[rVV10] Ga₆Al₂Se₅S₃ in P3m1, Te_{S} (site 2 of 3), 1/9 substitution: substitution energy = 0.84 eV
[hybrid DFT (HSE06)] Ta₅Nb₃C₂N₂ in P3m1, Sb_{Nb} (site 1 of 3), 1/12 substitution (remark: doubtful: it includes the strain energy of another functional's geometry): substitution energy = 4.69 eV
[DFT (PBEsol)] hafnium rhodium zinc silicide HfRh₄Zn₂Si in P4/mmm, Sb_{Si}, 1/4 substitution: substitution energy = 1.54 eV
[rMS-RPBEl] calcium iridium nickel germanide Ca₂Ir₃NiGe₄ in C222, Sn_{Ge} (site 1 of 3), 1/12 substitution (remark: doubtful: it includes the strain energy of another functional's geometry): substitution energy = 0.57 eV